{"formula": "a-InGaO (In:Ga = 2:1)", "case": "O atom (bonded to 2 In and 2 Ga at 2.04 to 2.19 Å), defect-free, quenched sample 6", "xc": "DFT-r2SCAN", "remark": "such values missed their lab check; a learned potential made the glass", "¹⁷O quadrupolar coupling constant C_Q [MHz]": 1.54, "EFG asymmetry parameter η": 0.67}
{"formula": "Si_2O≡Si• dangling bond with added NH2, near the HfO2/Si(001) interface", "case": "0.6 Å into the Si from interface 2, the lower (001) face of Si against HfO2", "xc": "HISS", "remark": "one site in one model; the site was built around H, so may be tight; a lower structure may be missing; the passivant also bonds to other atoms; its depth differs with its charge; not checked against measurements", "E_b (positive if bound) relative to an isolated NH2 radical at fixed charge 0 [eV]": 4.31, "NH2 binding energy (positive = bound), free-radical reference, Fermi level at the top of the Si valence band [eV]": 3.85, "energy to remove the bound NH2 as a free radical, with E_F at mid-gap of Si [eV]": 4.31, "binding energy relative to an isolated NH2 radical (positive if bound), E_F at the Si conduction-band minimum [eV]": 4.24}